When Au on the Ni site in tetragonal nickel cobaltite [I41/amd] (1/4 substitution) is calculated with DFT-LDA, the mean density of states in a window of roughly ±0.4 eV centred on EF is 0.728 states/eV per atom, the spin polarization near the Fermi level is -38.41 %, the total spin moment ms of the cell is 7.166 μ_B and the largest atomic spin magnetic moment is 1.190 μ_B.
We ran HSE06 hybrid DFT on tetragonal Al5CoNi2Ru2 [P4mm] and found that its calculated E_gap is 0.00 eV.
When Co substituting for Rh in Sr2Rh2Ga3 [C2/m] (1 in 8) is calculated with GGA-PBEsol (remark: doubtful: the cells may differ in a second way, such as a distortion that only some of them made, so their differences needn't come from the stated change), the ΔE_sub is 1.19 eV.
When Mo on the Co site in fluorite-type cobalt disilicide (1/8 substitution) is calculated with r2SCAN meta-GGA, the mean density of states in a window of roughly ±0.4 eV centred on EF is 0.260 states/eV per atom.